Computed values

HSE06 ΔSCF on r2SCAN geometries gives an In atom (neighbours O at 2.08, 2.15, 2.18, 2.27 and 2.34 Å; H at 1.88 Å; nearest metal Ga at 2.97 Å; 1.88 Å from the defect) at interstitial H (charge -1; as H on metal; nearest metals In at 1.9 Å, In at 2.1 Å, In at 2.8 Å, In at 2.8 Å and Zn at 2.9 Å) in low-density amorphous structure of InGaZnO4 at 4.75 grams per cubic centimetre (remark: not checked against measurements; a learned potential made the glass; the structure isn't a minimum in HSE06; usually not the lowest form at this charge; without the cell's charged background, about 0.2 eV higher per unit of positive charge) an indium 3d core-level binding energy minus its mean value in the film without defects of 0.02 eV.